According to r2SCAN meta-GGA, orthorhombic La3BiO7 (Cmcm, #63) has a bulk over shear modulus of 2.10, a longitudinal sound speed of 5.64 km/s, a transverse sound speed of 3.05 km/s, a mean sound speed of 3.40 km/s, a Debye temperature of 402 K and a minimum lattice thermal conductivity of 1.0 W/(m K).

According to r2SCAN meta-GGA, MgZrIn2 (Cmmm) has an interband ε2 (3 eV) of 16 and an interband ε2 (5 eV) of 8.4.

At the r2SCAN+rVV10 level, C2H8I6N4S2 (C2/c) shows a mean Bader charge (C) of 1.08 e, a mean Bader charge (H) of 0.47 e, a mean Bader charge (N) of -1.30 e, a mean Bader charge (S) of 0.02 e and a mean Bader charge (I) of -0.13 e.

According to r2SCAN meta-GGA, monoclinic BaSr2Pt (Cc, #9) has an elastic constant (C46) of -3.0 GPa.

According to r2SCAN meta-GGA, cubic Sc6Si2C (Fm-3m, #225) has a nearest neighbours (Sc–C) of 2.18 Å and a nearest neighbours (Sc–Si) of 3.10 Å.

According to r2SCAN meta-GGA, hexagonal Nb2FeCo3 (P6_3/mmc, #194) has a states at the Fermi level per eV per atom of its element (Nb 4d) of 1.31, a states at the Fermi level per eV per atom of its element (Fe 3d) of 0.44 and a states at the Fermi level per eV per atom of its element (Co 3d) of 0.96.

According to r2SCAN+rVV10, rhombohedral BaLaSe2 (R-3m, #166) has a formation energy of -2.31 eV/atom.

At the r2SCAN meta-GGA level, V2MnB2 (P4/mbm) shows an interband ε2 (3 eV) of 21 and an interband ε2 (5 eV) of 11.

According to r2SCAN + SOC, tetragonal AgZnPS4 (I-4, #82) has a valence spin splitting of 0.00 meV and a conduction spin splitting of 6 meV.

According to HSE06 hybrid DFT, K2PbUCl8 (P2/m) has a calculated band gap of 2.83 eV.

According to r2SCAN+U, Ni(O2)F (C2221) has a plasma frequency of 1.56 eV, a rms Fermi velocity of 2.83 ×10⁵ m/s, a resistivity times mean free path of 58.1 ×10⁻¹⁶ Ω m², a lowest plasma frequency of 1.33 eV, a highest plasma frequency of 1.67 eV and a resistivity times mean free path along best axis of 51.2 ×10⁻¹⁶ Ω m².

At the r2SCAN meta-GGA level, monoclinic La2Os2Ge2C (C2/m, #12) shows a nearest neighbours (Os–C) of 1.89 Å, a nearest neighbours (Os–Ge) of 2.48 Å and a nearest neighbours (La–C) of 2.80 Å.

At the r2SCAN meta-GGA level, orthorhombic ScZn3 (Cmcm, #63) shows a width of hyperbolic range of 0.00 eV and a mean interband ε2 from 800 to 2500 nm of 36.

At the r2SCAN shifted to the HSE06 gap level, monoclinic RaPd2S4 (P2_1/m, #11) shows a refractive index at long wavelengths of 2.85, an electronic permittivity of 8.13, a refractive index at 589 nm of 3.52, a birefringence at long wavelengths of 0.186, a birefringence at 589 nm of 0.547 and an onset of direct absorption at 1 per μm of 2.09 eV.

According to r2SCAN meta-GGA, orthorhombic Nb14MoRu (Cmmm, #65) has a unscreened plasma energy of free electrons of 6.10 eV, a least unscreened plasma energy over polarisations of 5.09 eV, a lowest plasmon of 10.75 eV, a plasmonic quality −ε1/ε2 at 633 nm of 0.21, a sunlight absorbed by an opaque piece of 31 % and a daylight through a 10 nm film of 17 %.

At the r2SCAN meta-GGA level, tetragonal La2MnRh3Ge4 (P-4m2, #115) shows a states at the Fermi level per eV per atom of its element (La 5d) of 0.67, a states at the Fermi level per eV per atom of its element (La 4f) of 0.089, a states at the Fermi level per eV per atom of its element (Mn 3d) of 0.51, a states at the Fermi level per eV per atom of its element (Rh 4d) of 0.58, a states at the Fermi level per eV per atom of its element (Ge 4s) of 0.030 and a states at the Fermi level per eV per atom of its element (Ge 4p) of 0.44.

At the HSE06 hybrid DFT level, cubic CaYAgGe (F-43m, #216) shows a calculated band gap of 0.00 eV.

At the r2SCAN meta-GGA level, V3CoRh6 (P21/m) shows a volume of 13.3 Å³/atom.

At the r2SCAN+rVV10 level, monoclinic ZnGa2Br8 (C2/m, #12) shows an electron density of states mass of 0.87 m_e, an effective density of conduction states at 300 K of 2e+19 per cm³, a distance to the next conduction band of 0.41 eV, a hole mass of 2.2 m_e, a hole density of states mass of 4.5 m_e and an effective density of valence states at 300 K of 2.4e+20 per cm³.

According to r2SCAN meta-GGA, orthorhombic Rh3PdSn2 (Cmmm, #65) has a states at the Fermi level per eV per atom of its element (Rh 4d) of 0.71, a states at the Fermi level per eV per atom of its element (Pd 4d) of 0.56, a states at the Fermi level per eV per atom of its element (Sn 5s) of 0.065 and a states at the Fermi level per eV per atom of its element (Sn 5p) of 0.13.

As measured, BaCuO2 (Im-3m) has a bulk modulus of 114 GPa. At the r2SCAN meta-GGA level, rhombohedral barium cuprate (BaCuO2) (R-3m, #166) shows a bulk modulus of 52 GPa.

At the r2SCAN+rVV10 level, monoclinic CsCuPS3 (P2_1/c, #14) shows a volume of 25.1 Å³/atom.

According to r2SCAN meta-GGA, monoclinic Y4PtSe2S (P2/m, #10) has a resistivity times mean free path along worst axis of 31.3 ×10⁻¹⁶ Ω m².

At the r2SCAN+rVV10 level, 119Sn Mössbauer spectroscopy of orthorhombic SrSnSeS (Pmm2, #25) shows an isomer shift against CaSnO3 or SnO2 (Sn) of 3.59 mm/s, a quadrupole splitting (Sn) of 0.15 mm/s, a field gradient Vzz (Sn) of -1.79 ×10²¹ V/m² and a field gradient's asymmetry (Sn) of 0.00.

At the r2SCAN meta-GGA level, cubic TaFeRuGa (F-43m, #216) shows a mean Bader basin volume (Ta) of 12.9 Å³, a mean Bader basin volume (Fe) of 12.6 Å³, a mean Bader basin volume (Ru) of 17.3 Å³ and a mean Bader basin volume (Ga) of 11.9 Å³.

According to r2SCAN+rVV10, RbCeCuBr6 (P-1) has a volume of 35.7 Å³/atom.

At the r2SCAN + SOC level, orthorhombic Ba2Si2Te5 (Pna2_1, #33) shows a valence spin splitting of 3 meV, a conduction spin splitting of 0.00 meV and a conduction spin splitting coefficient α of 0.31 eV Å.

At the HSE06 hybrid DFT level, SrWO4 (Cmc21) shows a calculated least direct gap of 4.05 eV, a calculated band gap with spin-orbit coupling of 3.69 eV and a calculated least direct gap with spin-orbit coupling of 3.98 eV.

According to r2SCAN meta-GGA, orthorhombic BaTa6O16 (Amm2, #38) has a field gradient Vzz (Ba) of 13.9 ×10²¹ V/m², a field gradient's asymmetry (Ba) of 0.90, a quadrupole coupling size (Ba) of 79.1 MHz and a highest NQR line (Ba) of 44.6 MHz.

At the r2SCAN meta-GGA level, cubic Ba2CrH6 (Fm-3m, #225) shows a reflectance (450 nm) of 7 %, a reflectance (550 nm) of 7 %, a reflectance (633 nm) of 3 % and a reflectance (650 nm) of 3 %.

At the HSE06 hybrid DFT level, rhombohedral PaOBr (R-3m, #166) shows a sizes of the largest moments within atomic spheres (Pa) of 0.79 μB.

According to r2SCAN+rVV10, CsRb2LaI6 (R3) has an electrons per atom (filled shells, Cs 5p) of 6.0, a band centre from the valence band top (filled shells, Cs 5p) of -6.96 eV, an electrons per atom (filled shells, Rb 4p) of 6.0, a band centre from the valence band top (filled shells, Rb 4p) of -9.52 eV, an electrons per atom (filled shells, La 5d) of 1.7 and an electrons per atom (filled shells, La 4f) of 0.2.